| Compound | Symmetry | Method | Remark | Result |
|---|---|---|---|---|
| Ni5PdB6 | Cm | PET-OMat-S (machine-learned potential) | - | VRH shear modulus G 57.22 GPa; Hill-averaged Young's modulus 155.5 GPa; Poisson's ratio (Hill) 0.359; polycrystalline longitudinal elastic wave velocity vl 6.125 km/s; transverse acoustic velocity vT in polycrystalline form 2.874 km/s; Debye temperature derived from elastic moduli 458.3 K |
| monoclinic Ag2LuGaSe2Te2 | C2 | PET-MAD-S 1.6 (machine-learned potential) | - | VRH shear modulus G 9.87 GPa; Hill-averaged Young's modulus 27.59 GPa; Poisson's ratio (Hill) 0.397; polycrystalline longitudinal elastic wave velocity vl 3.083 km/s; transverse acoustic velocity vT in polycrystalline form 1.273 km/s; Debye temperature derived from elastic moduli 138.4 K |
| orthorhombic CaPdGa2Si | Imm2 | PET-OMat-S (machine-learned potential) | - | VRH shear modulus G 30.00 GPa; Hill-averaged Young's modulus 79.20 GPa; Poisson's ratio (Hill) 0.320; polycrystalline longitudinal elastic wave velocity vl 4.514 km/s; transverse acoustic velocity vT in polycrystalline form 2.322 km/s; Debye temperature derived from elastic moduli 291.4 K |
| trigonal Ni2Sn3 | P-3m1 | MACE-MPA-0 (machine-learned potential) | - | VRH shear modulus G 9.70 GPa; Hill-averaged Young's modulus 27.98 GPa; single-crystal elastic constant C11 118.0 GPa; single-crystal elastic constant C12 76.79 GPa; single-crystal elastic constant C13 73.90 GPa; single-crystal elastic constant C33 77.87 GPa |
| orthorhombic CsNaMg2AsP | Imm2 | PET-MAD-S 1.6 (machine-learned potential) | - | VRH shear modulus G 13.75 GPa; Hill-averaged Young's modulus 34.59 GPa; frequency of the highest optical mode at Γ in the computed cell 369.4 1/cm; E_mix (ref. CsNaMg2P2 and CsNaMg2As2, both P4mm) 0.705 meV per atom; Poisson's ratio (Hill) 0.258; polycrystalline longitudinal elastic wave velocity vl 3.701 km/s |
| A15 Nb3Te | - | PET-OMAD-S (machine-learned potential) | - | VRH shear modulus G 92.83 GPa; Hill-averaged Young's modulus 236.2 GPa; single-crystal elastic constant C11 318.0 GPa; single-crystal elastic constant C12 100.1 GPa; single-crystal elastic constant C44 83.41 GPa; Poisson's ratio (Hill) 0.272 |
| orthorhombic Al6P5As | C222 | PET-OMAD-S (machine-learned potential) | - | VRH shear modulus G 41.35 GPa; Hill-averaged Young's modulus 105.8 GPa; Poisson's ratio (Hill) 0.279; empirically estimated Vickers hardness 6.245 GPa; polycrystalline longitudinal elastic wave velocity vl 7.204 km/s; transverse acoustic velocity vT in polycrystalline form 3.988 km/s |
| tetragonal KLaHf2O6 | P4/mmm | PBEsol | - | VRH shear modulus G 95.78 GPa; Hill-averaged Young's modulus 243.2 GPa; single-crystal elastic constant C11 339.6 GPa; single-crystal elastic constant C12 69.94 GPa; single-crystal elastic constant C13 99.50 GPa |
| tetragonal BaAuIn2Si | I4mm | PET-OMat-S (machine-learned potential) | - | VRH shear modulus G 25.73 GPa; Hill-averaged Young's modulus 65.94 GPa; single-crystal elastic constant C11 71.90 GPa; single-crystal elastic constant C12 31.43 GPa; single-crystal elastic constant C13 41.28 GPa; single-crystal elastic constant C33 85.40 GPa |
| Rb2Ga2SiGe | P-6m2 | PBEsol | - | VRH shear modulus G 23.89 GPa; Hill-averaged Young's modulus 57.73 GPa; single-crystal elastic constant C11 102.4 GPa; single-crystal elastic constant C12 26.15 GPa; single-crystal elastic constant C13 4.99 GPa; single-crystal elastic constant C33 47.88 GPa |
| cubic Mg4Cu4SnSb3 | P-43m | PET-OMAD-S (machine-learned potential) | - | VRH shear modulus G 39.59 GPa; Hill-averaged Young's modulus 99.66 GPa; frequency of the highest optical mode at Γ in the computed cell 240.5 1/cm; E_mix (ref. MgCuSn and MgCuSb, both F-43m) -1.567 meV per atom; Poisson's ratio (Hill) 0.259; polycrystalline longitudinal elastic wave velocity vl 4.516 km/s |
| trigonal Hf2NbC3 | P-3m1 | MACE-MPA-0 (machine-learned potential) | - | VRH shear modulus G 195.4 GPa; Hill-averaged Young's modulus 480.3 GPa; single-crystal elastic constant C11 543.6 GPa; single-crystal elastic constant C12 157.7 GPa; single-crystal elastic constant C13 176.0 GPa; single-crystal elastic constant C33 551.6 GPa |
| orthorhombic Sc4Ga3N7 | Immm | PET-OMat-S+D3(BJ) (machine-learned potential) | - | VRH shear modulus G 110.3 GPa; Hill-averaged Young's modulus 281.1 GPa; Poisson's ratio (Hill) 0.274; polycrystalline longitudinal elastic wave velocity vl 8.047 km/s; transverse acoustic velocity vT in polycrystalline form 4.493 km/s; Debye temperature derived from elastic moduli 678.6 K |
| cubic Mg2Sc6O | Fm-3m | MACE-MPA-0 (machine-learned potential) | - | VRH shear modulus G 31.41 GPa; Hill-averaged Young's modulus 82.13 GPa; single-crystal elastic constant C11 86.48 GPa; single-crystal elastic constant C12 63.25 GPa; single-crystal elastic constant C44 59.53 GPa; Poisson's ratio (Hill) 0.307 |
| tetragonal Ag2Ni5 | I4/mmm | r2SCAN | doubtful | VRH shear modulus G 57.86 GPa; Hill-averaged Young's modulus 155.3 GPa; single-crystal elastic constant C11 265.7 GPa; single-crystal elastic constant C12 93.45 GPa; single-crystal elastic constant C13 143.9 GPa; single-crystal elastic constant C33 188.8 GPa |
| ZnHg2Te3 | I-4m2 | SOGGA | - | VRH shear modulus G 16.51 GPa; Hill-averaged Young's modulus 44.24 GPa; single-crystal elastic constant C11 71.94 GPa; single-crystal elastic constant C12 26.80 GPa; single-crystal elastic constant C13 39.56 GPa; single-crystal elastic constant C33 59.05 GPa |
| orthorhombic BeZn3S2TeSe | Amm2 | PET-OMat-S+D3(BJ) (machine-learned potential) | - | VRH shear modulus G 33.25 GPa; Hill-averaged Young's modulus 85.70 GPa; frequency of the highest optical mode at Γ in the computed cell 512.3 1/cm; E_mix (ref. BeZn3S2Se2 and BeZn3S2Te2, both Amm2) -12.83 meV per atom; Poisson's ratio (Hill) 0.289; polycrystalline longitudinal elastic wave velocity vl 4.849 km/s |
| hexagonal PdAgC2 | P6_3/mmc | MACE-MPA-0 (machine-learned potential) | doubtful: it relaxed to a cell whose proportions differ from the given one's by over 8% | VRH shear modulus G 17.20 GPa; Hill-averaged Young's modulus 48.65 GPa; single-crystal elastic constant C11 102.6 GPa; single-crystal elastic constant C12 70.40 GPa; single-crystal elastic constant C13 115.6 GPa; single-crystal elastic constant C33 218.6 GPa |
| monoclinic Ag2ZnGeSeTe3 | Cm | PET-MAD-S 1.6 (machine-learned potential) | - | VRH shear modulus G 16.26 GPa; Hill-averaged Young's modulus 43.71 GPa; Poisson's ratio (Hill) 0.344; polycrystalline longitudinal elastic wave velocity vl 3.430 km/s; transverse acoustic velocity vT in polycrystalline form 1.672 km/s; Debye temperature derived from elastic moduli 181.8 K |
| tetragonal CsAgI2 | P4/nmm | PET-MAD-S 1.6 (machine-learned potential) | - | VRH shear modulus G 4.47 GPa; Hill-averaged Young's modulus 11.99 GPa; single-crystal elastic constant C11 19.40 GPa; single-crystal elastic constant C12 15.96 GPa; single-crystal elastic constant C13 4.55 GPa; single-crystal elastic constant C33 23.97 GPa |
| rhombohedral HgCdSSe | R3m | PBEsol | - | VRH shear modulus G 15.60 GPa; Hill-averaged Young's modulus 42.79 GPa; single-crystal elastic constant C11 82.35 GPa; single-crystal elastic constant C12 45.21 GPa; single-crystal elastic constant C13 39.52 GPa; single-crystal elastic constant C33 87.30 GPa |
| monoclinic CsRbK2I4 | P2/m | PET-OMat-S+D3(BJ) (machine-learned potential) | - | VRH shear modulus G 5.42 GPa; Hill-averaged Young's modulus 14.07 GPa; Poisson's ratio (Hill) 0.297; polycrystalline longitudinal elastic wave velocity vl 2.320 km/s; transverse acoustic velocity vT in polycrystalline form 1.247 km/s; Debye temperature derived from elastic moduli 114.2 K |
| triclinic Na3LiH4Se4 | P1 | PET-MAD-S 1.6+D3(BJ) (machine-learned potential) | doubtful | VRH shear modulus G 3.45 GPa; Hill-averaged Young's modulus 9.52 GPa; frequency of the highest optical mode at Γ in the computed cell 2383 1/cm; Poisson's ratio (Hill) 0.379; polycrystalline longitudinal elastic wave velocity vl 2.664 km/s; transverse acoustic velocity vT in polycrystalline form 1.176 km/s |
| rhombohedral Y2ScAlO6 | R-3 | PET-OMat-S (machine-learned potential) | - | VRH shear modulus G 78.75 GPa; Hill-averaged Young's modulus 199.5 GPa; single-crystal elastic constant C11 313.8 GPa; single-crystal elastic constant C12 127.5 GPa; single-crystal elastic constant C13 51.93 GPa; single-crystal elastic constant C33 229.2 GPa |